{"formula": "C interstitial in an electrode/dielectric/electrode stack of (010)-oriented monoclinic HfO2 between TiN(001)", "case": "separation of 2.1 Å from the electrode's top atomic plane facing interface 1, areal concentration 9.4×10¹³ cm⁻²", "xc": "HSE06 hybrid DFT", "remark": "one site in one model; the defect moves or rebonds away from this site; includes another atom's leaving its site; includes a wider rearrangement of the stack; only its sign was checked against measurements", "electron barrier shift (positive for an increase in effective work function) [eV]": 1.00}
{"formula": "an N vacancy in a stack of amorphous SiO2 between TiN(001) electrodes with 1.7 more O per nm²", "case": "4.2 Å inside the electrode from interface 1, at a site bonded to 6 Ti, 8.6×10¹³ per cm²", "xc": "LAK", "remark": "one site in one model; only its sign was checked against measurements", "electron barrier shift (positive for an increase in effective work function) [eV]": 0.00}
{"formula": "N vacancy in a stack of amorphous HfO2 and amorphous SiO2 between TiN(001) electrodes with 1.7 more O per nm²", "case": "in the electrode's outer plane at interface 1 (with the amorphous HfO2), at a site bonded to 5 Ti, 8.6×10¹³ per cm²", "xc": "r2SCAN meta-GGA", "remark": "one site in one model; only its sign was checked against measurements", "electron barrier shift (positive for an increase in effective work function) [eV]": -0.08}
{"formula": "O_N substitution in the TiN(001)/amorphous Al2O3/TiN(001) sandwich containing 5.2 extra O per nm²", "case": "outermost electrode layer at interface 1, site coordinated by 5 Ti, 8.6×10¹³ cm⁻²", "xc": "r2SCAN meta-GGA", "remark": "one site in one model; only its sign was checked against measurements", "electron barrier shift (positive for an increase in effective work function) [eV]": -0.07}
{"formula": "O_N in an amorphous-ZrO2 stack with TiN(001) electrodes on both sides", "case": "electrode site coordinated to 6 Ti, 4.2 Å in from interface 1, density per area 8.6×10¹³ cm⁻²", "xc": "LAK", "remark": "one site in one model; the oxide holds a little charge at the Fermi level; only its sign was checked against measurements", "electron barrier shift (positive for an increase in effective work function) [eV]": -0.02}
{"formula": "La on Hf's site in a stack of monoclinic HfO2(001) between TaC(001) electrodes", "case": "2.6 Å from the electrode's outer plane at interface 1, at a site bonded to 1 C + 5 O, 7.5×10¹³ per cm²", "xc": "LAK", "remark": "one site in one model; includes another atom's leaving its site; another form of the defect shifts it differently; only its sign was checked against measurements", "electron barrier shift (positive for an increase in effective work function) [eV]": 0.39}
{"formula": "interstitial H in a stack of monoclinic HfO2(010) between W(110) electrodes with 5.6 more O per nm²", "case": "separation of 1.3 Å from the electrode's top atomic plane facing interface 1, areal concentration 9.4×10¹³ cm⁻²", "xc": "DFT (PBEsol)", "remark": "one site in one model; only its sign was checked against measurements", "electron barrier shift (positive for an increase in effective work function) [eV]": -0.03}
{"formula": "N interstitial in an electrode/dielectric/electrode stack of amorphous HfO2 between TaN(001)", "case": "separation of 2.1 Å from the electrode's top atomic plane facing interface 1, areal concentration 8.0×10¹³ cm⁻²", "xc": "HSE06 hybrid DFT", "remark": "one site in one model; only its sign was checked against measurements", "electron barrier shift (positive for an increase in effective work function) [eV]": 0.18}
{"formula": "interstitial F in a stack of amorphous SiO2 sandwiched between Mo(110) electrodes, with an excess of 1.8 O per nm²", "case": "separation of 1.7 Å from the electrode's top atomic plane facing interface 1, areal concentration 8.9×10¹³ cm⁻²", "xc": "HSE06 hybrid DFT", "remark": "one site in one model; includes a wider rearrangement of the stack; only its sign was checked against measurements", "electron barrier shift (positive for an increase in effective work function) [eV]": 0.03}
{"formula": "Cl-for-O substitution in the Mo(110)/a-Al2O3/Mo(110) stack (excess O: 6.2 nm⁻²)", "case": "d = 1.5 Å from the electrode's outermost plane, interface 1, 1 Al + 3 Mo coordination, 8.9×10¹³ cm^-2", "xc": "r2SCAN meta-GGA", "remark": "one site in one model; includes a wider rearrangement of the stack; only its sign was checked against measurements", "electron barrier shift (positive for an increase in effective work function) [eV]": -0.11}
{"formula": "interstitial F in a stack of orthorhombic Hf0.5Zr0.5O2 between TiN(111) electrodes with 5.6 more O per nm²", "case": "depth in electrode 1.6 Å (from interface 1), sheet density 6.3×10¹³ cm⁻²", "xc": "HSE06 hybrid DFT", "remark": "one site in one model; the defect moves or rebonds away from this site; run without spin; only its sign was checked against measurements", "electron barrier shift (positive for an increase in effective work function) [eV]": 0.15}
{"formula": "N_O in an amorphous-Ta2O5 stack with TiN(001) electrodes on both sides", "case": "d = 2.1 Å from the electrode's outermost plane, interface 1, 2 Ta + 1 Ti coordination, 8.6×10¹³ cm^-2", "xc": "DFT (PBEsol)", "remark": "one site in one model; the oxide holds a little charge at the Fermi level; only its sign was checked against measurements", "electron barrier shift (positive for an increase in effective work function) [eV]": 0.02}